[r²SCAN+rVV10//rev-vdW-DF2] the reaction AlH2Br* → AlHBr* + H* on Al-terminated γ-TiAl(110) (remark: the same calculation in rev-vdW-DF2 missed its lab check; the slab's lower magnetic state isn't used): saddle-point energy with respect to the gaseous reactant = -2.28 eV
[RPBE//rev-vdW-DF2] RhSi(011) surface reaction SiI3OC(CH3)(CHC(CH3)(O)) → SiI2OC(CH3)(CHC(CH3)(O)) + I (all species adsorbed, Si termination, MnP prototype, axes b < a < c): saddle-point energy with respect to the gaseous reactant = -0.05 eV
[RPBE//rev-vdW-DF2] conversion of the ring species cyclo[CH2CH2CH2CH2CH2CH2]* to cyclo[CH2CH2CH2CH2CH2CH]* with release of H* onto Ru(0001): saddle-point energy with respect to the gaseous reactant = 1.39 eV
[RPBE//rev-vdW-DF2] SiH3F* → SiH2F* + H* on C49 TiSi2(021) (Si-terminated, a < c < b setting): saddle-point energy with respect to the gaseous reactant = 0.41 eV